Task: estimate the PBEsol on HSE06 geometries result for interstitial C (charge 0; 2.2 Å into the amorphous SiO2 from the interface at the C face (000-1) of 4H-SiC; nearest its centre are C at 0.0 Å, O at 1.2 Å and Si at 1.9 Å) in a stack of 4H-SiC with SiO2 films on its polar faces (remark: atoms' shifts narrowly missed their lab check; one small model of the interface; atoms move off their sites).
Answer: initial-state O 1s binding-energy shift caused by the defect (one atom 1.2 Å from the defect's centre) 0.05 eV, initial-state Si 2p binding-energy shift caused by the defect (one atom 1.9 Å from the defect's centre, the lower in value of 2 sorts there) -0.44 eV, initial-state Si 2p binding-energy shift caused by the defect (one atom 1.9 Å from the defect's centre, the higher in value of 2 sorts there) -0.30 eV, initial-state O 1s binding-energy shift caused by the defect (one atom 2.5 Å from the defect's centre, the lower in value of 2 sorts there) 0.12 eV, initial-state O 1s binding-energy shift caused by the defect (one atom 2.5 Å from the defect's centre, the higher in value of 2 sorts there) 0.30 eV and initial-state O 1s binding-energy shift caused by the defect (mean over 2 atoms 3.0 Å from the defect's centre, the lower in value of 2 sorts there) 0.00 eV

Task: estimate the PBEsol on HSE06 geometries result for a regular Si-Si bond with added H and NH2 (charge 0; 0.4 Å into the Si from the interface; nearest its centre are Si at 0.5 Å, O at 1.4 Å and O at 1.5 Å) in a stack of structural model 2 of SiO2 on (001)-oriented Si (remark: atoms' shifts narrowly missed their lab check; one small model of the interface).
Answer: initial-state O 1s binding-energy shift caused by the defect (one atom 4.8 Å from the defect's centre) -0.23 eV, initial-state Si 2p binding-energy shift caused by the defect (one atom 4.9 Å from the defect's centre) 0.00 eV, initial-state O 1s binding-energy shift caused by the defect (one atom 5.2 Å from the defect's centre) 0.15 eV, initial-state Si 2p binding-energy shift caused by the defect (one atom 5.2 Å from the defect's centre) -0.12 eV and initial-state Si 2p binding-energy shift caused by the defect (one atom 6.4 Å from the defect's centre) -0.35 eV